First-principles data

crystal; symmetry; system; theory; remark; formation energy [eV]
beta-Y₂Si₂O₇; -; point defect Va_Si⁰, 33-atom supercell, elemental reference states; revPBE; doubtful: it includes the strain energy of another functional's geometry; 14.3
ordered CdS₀.₅Se₀.₅; No. 156; point defect Cdᵢ⁰, 36-atom supercell, elemental reference states; WC; doubtful: it includes the strain energy of another functional's geometry; 2.0
half-Heusler PtYSb; -; point defect Va_Pt⁰, 24-atom supercell, elemental reference states; PET-OMAD-S (machine-learned potential); -; 1.6
NbS₂; -; point defect Va_Nb⁰ in a sheet, 36-atom supercell, S-rich conditions; PBE; -; 2.8